First-principles data

LiAuP2 (space group C2/m)
functional: PET-MAD-S 1.6 (machine-learned potential)
atomic volume: 19.0 Å³/atom

InSeF (space group P6_3mc)
functional: DFT-r2SCAN
formation energy per atom: -1.51 eV per atom

Zn3Cd4Te7 (space group R3m)
functional: Stillinger-Weber (force field)
bulk modulus B0: 48 GPa

tetradymite-type Bi2Te2Se (space group R-3m), +1.5% uniaxial strain along [1-100]
functional: GFN1-xTB (tight binding)
atomic volume: 28.5 Å³/atom

Ir2NbZr2 (space group Immm), on the lattice of Zr2NbCo2
functional: DFT-HSE06
wavenumber of the lowest-lying optical phonon at the Brillouin zone centre (negative if imaginary): 52.84 cm^-1

InLa2Te (space group Cmcm)
functional: DFT-HSE06
remark: without LO-TO splitting
ω_max(Γ): 148 cm^-1

NaCl-type scandium monoselenide, -1% biaxial strain in the (001) plane
functional: DFT-HSE06
theoretical energy gap: 0.00 eV

CuPdRuNb (space group Pmmm), on the lattice of NbRuNiCu
functional: AM05
density of states within about 0.2 eV of the Fermi energy: 0.265 states/eV per atom
⟨vF⟩: 4.629 10⁵ m/s